## tetragonal RuPt [#123]
DFT-HSE06 results
remark: without LO-TO splitting
maximum zone-center phonon frequency (no LO-TO splitting): 208 cm⁻¹

## tetragonal AgZrZn2 [#123]
PET-MAD-S 1.6 (machine-learned potential) results
remark: without LO-TO splitting
maximum zone-center phonon frequency (no LO-TO splitting): 202 cm⁻¹

## HfSn4S6Se4 [P3m1], +1.5% biaxial strain in the (0001) plane
PET-OMat-S+D3(BJ) (machine-learned potential) results
remark: without LO-TO splitting
maximum zone-center phonon frequency (no LO-TO splitting): 335 cm⁻¹

## Na2Pt3Te4 [Fmmm]
DFT-PBEsol results
remark: without LO-TO splitting
maximum zone-center phonon frequency (no LO-TO splitting): 211 cm⁻¹

## Rh2NiZn4 [I4/mmm]
SevenNet-0 (machine-learned potential) results
remark: without LO-TO splitting
maximum zone-center phonon frequency (no LO-TO splitting): 260 cm⁻¹

## orthorhombic Be2CdSSe2 [#36], at the lattice parameters of Be2ZnSSe2
PET-MAD-S 1.6 (machine-learned potential) results
remark: without LO-TO splitting
maximum zone-center phonon frequency (no LO-TO splitting): 605 cm⁻¹

## triclinic SiGeN2O [#1], biaxial ε∥ = +1.5%, (001) plane
DFT-PBEsol results
remark: without LO-TO splitting
maximum zone-center phonon frequency (no LO-TO splitting): 926 cm⁻¹

## tetragonal K2CaCdSb2 [#115], uniaxial strain ε = -1.2% along [100]
PET-MAD-S 1.6 (machine-learned potential) results
remark: without LO-TO splitting
maximum zone-center phonon frequency (no LO-TO splitting): 208 cm⁻¹

## rhombohedral Sc2InAl2N5 [#160]
DFT-PBEsol results
remark: without LO-TO splitting
maximum zone-center phonon frequency (no LO-TO splitting): 705 cm⁻¹

## In3AlN4 [R3m]
DFT-r2SCAN results
remark: without LO-TO splitting
maximum zone-center phonon frequency (no LO-TO splitting): 759 cm⁻¹

## orthorhombic ZrSe5 [#63]
rVV10 results
remark: without LO-TO splitting
maximum zone-center phonon frequency (no LO-TO splitting): 283 cm⁻¹

## monoclinic Cu2In [#15], biaxial ε∥ = +1.2%, (010) plane
DFT-r2SCAN results
remark: without LO-TO splitting
maximum zone-center phonon frequency (no LO-TO splitting): 200 cm⁻¹

## Ta2Mo3 [R-3m]
PET-OMat-S (machine-learned potential) results
remark: without LO-TO splitting
maximum zone-center phonon frequency (no LO-TO splitting): 237 cm⁻¹

## monoclinic CsNaZnO2 [#15]
DFT-r2SCAN results
remark: without LO-TO splitting
maximum zone-center phonon frequency (no LO-TO splitting): 507 cm⁻¹

## trigonal CGeSi4 [#156]
GFN1-xTB (tight binding) results
remark: without LO-TO splitting
maximum zone-center phonon frequency (no LO-TO splitting): 692 cm⁻¹

## monoclinic ZrSe2Br2 [#12]
HSE06+D3 results
remark: without LO-TO splitting
maximum zone-center phonon frequency (no LO-TO splitting): 334 cm⁻¹